First-principles data

Formula	Symmetry	System	Theory	Remark	Result
β-Si3N4(0001) with 6.0 NH2 and 6.0 NH per nm²	-	etch step (*N)2SiF2 + CHF3(g) → (*N)SiF3 + *N(CHF2) (CHF3 breaking the Si-N back bond; once the site has reacted with 1 HF; the site also has a dative bond to *NH2), 1.50 nm² cell	transition-state theory on rev-vdW-DF2//r²SCAN+rVV10	r2SCAN+rVV10 missed its lab check on barriers	log10 reaction rate (s⁻¹ per free site, from gas, 1 Torr, 25 °C) -41.6; log10 reaction rate (s⁻¹ per free site, from gas, 1 Torr, 250 °C) -23.4; log10 reaction rate (s⁻¹ per free site, from gas, 1 Torr, 600 °C) -13.5; log₁₀[k(25 °C)/s⁻¹] for reaction from the adsorbed complex -37.9; log₁₀[k(250 °C)/s⁻¹] for reaction from the adsorbed complex -17.0; log₁₀[k(600 °C)/s⁻¹] for reaction from the adsorbed complex -5.8
bare beta-Ga2O3 (010)	-	band of the Hf-O stretch of O bonded to Ga and Hf (mixed with the Ga-O stretch of O bonded to Ga and Hf; one mode per cell) at the reacting site after the step HfCl4 → HfCl3* + Cl*, computational cell 1.4 nm² in area	DFT (PBEsol)	not checked against measurements; other bonds also changed, which the equation doesn't show; the product may have lower forms	IR intensity per cell with the field normal to the surface 70 km/mol
hexagonal tungsten carbide	P-6m2	structure type WC, tensile axis ∥ [2-1-13], other σ_ij = 0	r2SCAN meta-GGA	past the first instability in r2SCAN	d_min(W–C) at peak stress (neighbor pairs of the unstrained lattice) 2.15 Å; max. W-C interatomic distance at max. stress (zero-strain neighbor list) 2.53 Å
amorphous InGaZnO4 with 6.9 OH per nm²	-	band of the torsion of CH3 bonded to C (mixed with the skeletal bend at N bonded to two C and Si; one mode per cell) at the reacting site before the step O-SiH2(NEt2)* + H2O → O-SiH2(OH)* + HNEt2 (earlier: SiH2(NEt2)2 binds at O-H and loses NEt2 as HNEt2), 1.2 nm² cell	rev-vdW-DF2	such values missed their lab check in r2SCAN+rVV10; one small patch, and a learned potential made the glass	harm. freq. 324 cm^-1
cubic Al8SbAs7	F-43m	Hf incorporated on the Al sublattice, ordered alloy, 16e Wyckoff site, 4-fold As coordination, average bond length 2.48 Å	r²SCAN with HSE06 band edges + a polaron self-interaction correction	spin-orbit coupling matters here, and is left out; less sure for a partly filled d or f shell; this method missed its lab check	trap level E_t − E_v (0/+) 1.36 eV; trap depth E_c − E_t (0/+) 0.29 eV
Ga-Zn-O in the amorphous phase (Ga:Zn at. ratio 1:1)	-	O atom (bonded to 1 Ga and 2 Zn at 1.82 to 1.93 Å), quenched, defect-free, sample ID 6	LAK on r²SCAN geometries	such values missed their lab check; a learned potential made the glass	¹⁷O quadrupolar coupling constant C_Q 4.57 MHz
gaseous Cu(NH2)(acac)	-	name: (acetylacetonato)(amido)copper	binary-encounter-Bethe (BEB) theory on Hartree-Fock orbitals with an ωB97M-V threshold	not checked against measurements; its ionization threshold is unsure	electron-impact ionisation rate coefficient for Maxwellian electrons at kT = 2 eV 4.7e-16 m³/s; electron-impact ionisation rate coefficient for Maxwellian electrons at kT = 3 eV 3.4e-15 m³/s
a shorted capacitor of tetragonal (P4mm) BaTiO3 (001) on SrO-ended SrRuO3(001) and under Au(001)	-	17 cation planes thick, ending in TiO2, cubic perovskite SrRuO3 and fcc Au strained to fit the film, abrupt single-domain model, polarized away from the top interface, reached by spontaneous reversal from the opposite polarity, at the interface that the polarization points away from	r²SCAN+rVV10	not checked against measurements	interfacial O–Au contact density (O in the film, Au in the electrode) 12.7 per nm²; minimum d(O–Au) across the interface (film O, electrode Au) 2.40 Å; average O(film)–Au(electrode) contact distance 2.40 Å; interfacial Ti–Au contact density (Ti in the film, Au in the electrode) 25.4 per nm²; minimum d(Ti–Au) across the interface (film Ti, electrode Au) 3.21 Å; average Ti(film)–Au(electrode) contact distance 3.21 Å